Simulation summary

compound	case	functional	remark	nuclear quadrupole coupling constant (NQCC) of gallium-69 [MHz]	site spin magnetisation (Voronoi-cell integration) [electrons]
GaN	substitutional Li impurity at the Ga site, charge +1, spin 3/2, about Cs symmetry, nucleus: Ga with 4 N at 1.93 to 1.95 Å, 1.95 Å from the atom with the most spin	r2SCAN on HSE06 geometries	a lower, rearranged state exists; the ground state is unsure	12.0	-0.006